Si-N bond breaking by H2O in the water-solvated Si(CH₃)₂(NH₂)-NHSiH₃ cluster model of SiCN, 3 additional explicit water molecules, pure water, direct pathway without an adduct | ωB97M-V/C-PCM//B3LYP-D4 (remark: this method missed its lab check) | Gibbs energy of the reactant complex relative to the separated reactants (25 °C) 23.7 kJ/mol | Gibbs energy of the transition state relative to the separated reactants (Si-O forms, Si-N breaks and H transfer, 25 °C) 131.8 kJ/mol | Gibbs energy of the product complex relative to the separated reactants (25 °C) -11.2 kJ/mol
aqueous B-O scission with HF as the etching species (B(OH)₂-OB(OH)₂ cluster for B₂O₃), explicit solvation by 3 further H2O, 1 mol dm⁻³ etchant, by an associative mechanism | r2SCAN-D4/SMD//B3LYP-D4 (remark: this method missed its lab check) | Gibbs energy of the reactant complex relative to the separated reactants (25 °C) 14.6 kJ/mol | Gibbs energy of the first transition state relative to the separated reactants (B-F forms and H transfer, 25 °C) 41.8 kJ/mol | Gibbs energy of the first intermediate relative to the separated reactants (adduct, 25 °C) 12.8 kJ/mol | Gibbs energy of the second intermediate relative to the separated reactants (adduct, 25 °C) 26.8 kJ/mol | Gibbs energy of the third transition state relative to the separated reactants (B-O breaks, 25 °C) 30.9 kJ/mol | Gibbs energy of the product complex relative to the separated reactants (25 °C) 11.5 kJ/mol
Si–N bond cleavage by HF together with H₃O⁺ in the silicon nitride cluster model Si(OH)₃-NHSi(OH)₃ in aqueous solution, 1 M pre-complexed etchant, +3 explicit H2O, associative route | r2SCAN-D4/SMD//B3LYP-D4 (remark: this method missed its lab check) | Gibbs energy of the reactant complex relative to the separated reactants (25 °C) 15.6 kJ/mol | Gibbs energy of the intermediate relative to the separated reactants (adduct, 25 °C) -30.9 kJ/mol | Gibbs energy of the second transition state relative to the separated reactants (Si-N breaks, 25 °C) -10.8 kJ/mol | Gibbs energy of the product complex relative to the separated reactants (25 °C) -77.5 kJ/mol
cleavage of the Si–N bond of the silicon nitride cluster model Si(NH₂)₂(OH)-NHSiH₃ by H₂SO₄ in aqueous solution, 1 M pre-complexed etchant, +3 explicit H2O, associative route | ωB97M-V/SMD//B3LYP-D4 (remark: this method missed its lab check) | Gibbs energy of the reactant complex relative to the separated reactants (25 °C) -26.9 kJ/mol | Gibbs energy of the first transition state relative to the separated reactants (Si-O forms and H transfer, 25 °C) -17.7 kJ/mol | Gibbs energy of the first intermediate relative to the separated reactants (adduct, 25 °C) -79.6 kJ/mol | Gibbs energy of the second transition state relative to the separated reactants (Si-O forms, 25 °C) -53.7 kJ/mol | Gibbs energy of the second intermediate relative to the separated reactants (adduct, 25 °C) -68.4 kJ/mol | Gibbs energy of the third transition state relative to the separated reactants (Si-O breaks and H transfer, 25 °C) -57.1 kJ/mol